Simulation summary

Calculations on double perovskite Nd2MgIrO6 with r2SCAN meta-GGA yield a closest Ir–O contact distance of 1.99 Å, a closest Mg–O contact distance of 2.04 Å and a closest Nd–O contact distance of 2.37 Å. With r2SCAN meta-GGA, we obtain for β-SiB3 a shortest B–B bond length of 1.72 Å and a closest Si–B contact distance of 1.98 Å. With r2SCAN meta-GGA, we obtain for Ga3AlN4 [P-43m] a closest Al–N contact distance of 1.89 Å and a closest Ga–N contact distance of 1.95 Å. With r2SCAN meta-GGA, we obtain for (NH4)2NaInF6 [Fm-3m] a closest N–H contact distance of 1.02 Å, a closest In–F contact distance of 2.08 Å and a closest Na–F contact distance of 2.20 Å.